When initially clean NiSi(010) (Pnma setting, b the shortest axis) after adsorption of 3.5 N/nm² (surface unit cell of 1.13 nm²) is calculated with r2SCAN+rVV10 (remark: a rebuilt layer, which a real surface needn't reach; from a provisional projection; the starting surface has a lower form), the mean ICOHP of the N–Ni bonds of added N with 2 Ni and 2 Si neighbors is -1.61 eV, the average ICOBI bond order of the N–Ni bonds of added N bonded to 2 Ni and 2 Si is 0.22, the average ICOHP per N–Si bond, added N bound to 2 Ni and 2 Si is -8.80 eV and the ⟨ICOBI⟩_N–Si bond order for added N with 2 Ni and 2 Si neighbours is 0.91.